With N12, we obtain for the (010) surface of InSb3Se6 (space group P21/m) (6.1 Å film) (remark: doubtful: it includes the strain energy of another functional's geometry) a surface energy σ of 0.32 J m⁻².

With r2SCAN+rVV10, we obtain for the monoclinic VNiGe(001) surface (space group #11) (d_slab = 13.4 Å) a surface energy σ of 2.91 J m⁻².

With r2SCAN+rVV10, we obtain for the monoclinic TiTaO4(001) surface (space group #13) (d_slab = 7.5 Å) a surface energy σ of 1.83 J m⁻².

With PBEsol, we obtain for the rhombohedral CuGePSe(11-20) surface (space group #160) (d_slab = 13.4 Å) a surface energy σ of 0.57 J m⁻².